With DFT (PBE), we obtain for Ag2 Al3 Co2 In3 (No. 6) (remark: doubtful: it includes the strain energy of another functional's geometry) a formation energy of -0.10 eV/atom.

Calculations on Al1 Eu3 F1 O4 (No. 140) with PBE+U yield a formation energy of -3.38 eV/atom.

Calculations on Cu2 Mg1 Se2 (No. 115) with DFT-LDA yield a formation energy of -0.46 eV/atom.

Calculations on Nb1 S3 Se1 W1 (No. 156) with r2SCAN+rVV10 yield a formation energy of -1.00 eV/atom.

Calculations on lead hafnate (No. 87) with DFT (PBE) (remark: doubtful: it includes the strain energy of another functional's geometry) yield a formation energy of -2.54 eV/atom.

Calculations on Mg4 S1 Se1 Te2 (No. 111) with DFT (r2SCAN) yield a formation energy of -1.27 eV/atom.

Calculations on Sr4MnSn3O12 (P4/mmm) with PBE+U yield a formation energy of -2.54 eV/atom.

With DFT (PBE), we obtain for Hf2CS MAX phase (remark: doubtful: it includes the strain energy of another functional's geometry) a formation energy of -1.43 eV/atom.

Calculations on In1 Sn1 (No. 194) with DFT (PBEsol) yield a formation energy of 0.07 eV/atom.

With SevenNet-l3i5 (machine-learned potential), we obtain for As1 B3 Ga3 N5 (No. 156) (remark: doubtful: it includes the strain energy of another functional's geometry) a formation energy of -0.38 eV/atom.

Calculations on Hf2 O9 Pb3 Zr1 (No. 6) with MACE-MPA-0 (machine-learned potential) yield a formation energy of -2.68 eV/atom.

With revPBE+D3(BJ), we obtain for 2H-silicon carbide (No. 186) (starting prototype: wurtzite) (remark: doubtful: it includes the strain energy of another functional's geometry) a formation energy of -0.35 eV/atom. Experimentally, SiC (phase not stated) has a formation enthalpy of -65.3 kJ/mol (298 K).

With PET-OMat-S (machine-learned potential), we obtain for Ag3 Cu3 Sn2 (No. 6) a formation energy of 0.05 eV/atom.

With PET-OMat-S (machine-learned potential), we obtain for orthorhombic magnesium germanium nitride a formation energy of -0.63 eV/atom.

With DFT (PBEsol), we obtain for niobium phosphide (No. 194) a formation energy of -0.74 eV/atom.

With DFT (PBE), we obtain for Fe1 Ni1 Pd1 Pt1 (No. 47) a formation energy of -0.16 eV/atom.